First-principles data

At the r2SCAN meta-GGA level, tetragonal Hf4CuP(101) (space group P4/mcc, No. 124) (4.0 Å film) shows an average DOS within approximately ±0.2 eV of the Fermi level of 0.892 states/eV per atom.

According to r2SCAN meta-GGA, tetragonal SrPd2Au4(100) (space group I4/mmm, No. 139) (3.5 Å film) has an average DOS within approximately ±0.2 eV of the Fermi level of 0.607 states/eV per atom.

At the r2SCAN meta-GGA level, hexagonal ZrNbW2N4 (space group P-6m2, No. 187) shows an average DOS within approximately ±0.2 eV of the Fermi level of 0.192 states/eV per atom.

At the r2SCAN+SOC level, tetragonal Sc5Pd4Al(101) (space group P4/mmm, No. 123) (9.7 Å film) shows an average DOS within approximately ±0.2 eV of the Fermi level of 0.727 states/eV per atom.

At the optB88-vdW level, triclinic TaNb3Mo(010) (space group P-1, No. 2) (10.3 Å film) shows an average DOS within approximately ±0.2 eV of the Fermi level of 1.065 states/eV per atom.

At the r2SCAN meta-GGA level, orthorhombic V2RhPt3(110) (space group Pmm2, No. 25) (4.4 Å film) shows an average DOS within approximately ±0.2 eV of the Fermi level of 0.844 states/eV per atom.

According to DFT-LDA, a sheet of rhombohedral GeSbTe3 (space group R3m, No. 160) (2 layers) (remark: doubtful) has an average DOS within approximately ±0.2 eV of the Fermi level of 0.508 states/eV per atom.

At the DFT (PBEsol) level, rhombohedral BaSr2Mg2In2(11-20) (space group R-3m, No. 166) (7.8 Å film) shows an average DOS within approximately ±0.2 eV of the Fermi level of 1.053 states/eV per atom.

According to HSE03, monoclinic YSc2Te4 (space group C2/m, No. 12) has an average DOS within approximately ±0.2 eV of the Fermi level of 0.421 states/eV per atom.

According to r2SCAN+rVV10, tetragonal TiRh2Al(100) (space group I4/mmm, No. 139) (6.2 Å film) has an average DOS within approximately ±0.2 eV of the Fermi level of 0.888 states/eV per atom.

At the r2SCAN+D3(BJ)-ATM level, rhombohedral AgCu3(11-20) (space group R-3m, No. 166) (6.6 Å film) (remark: doubtful) shows an average DOS within approximately ±0.2 eV of the Fermi level of 0.251 states/eV per atom.

According to r2SCAN meta-GGA, A15 Mo has an average DOS within approximately ±0.2 eV of the Fermi level of 0.515 states/eV per atom.

According to DFT (PBEsol), the (010) surface of Y5TiN6 (space group C2/m) (10.1 Å film) has an average DOS within approximately ±0.2 eV of the Fermi level of 0.269 states/eV per atom.

According to HSE12, the (101) surface of Mg4Y5Zn (space group P4/mmm) (10.8 Å film) has an average DOS within approximately ±0.2 eV of the Fermi level of 0.691 states/eV per atom.

At the r2SCAN+rVV10 level, the (001) surface of CoNi4 (space group I4/m) (5.2 Å film) shows an average DOS within approximately ±0.2 eV of the Fermi level of 1.137 states/eV per atom, a spin polarization near the Fermi level of -75.28 % and a maximum local spin moment of 2.162 Bohr magnetons.

At the MS-PBEl level, LaPdZnGe2 (space group I-4m2) shows an average DOS within approximately ±0.2 eV of the Fermi level of 0.246 states/eV per atom.